First-principles data

According to Meep, on r²SCAN+rVV10 with the gap of HSE06, CuPN2 (I-42d) has a wire grid polarizer contrast ratio at 193 nm of 33.9 dB and a 193 nm transmittance as a wire-grid polarizer of 22 %.
At the DFT (r2SCAN) level, nickel copper boride (Ni2CuB) (Pnma) shows an E_form of -0.16 eV/atom.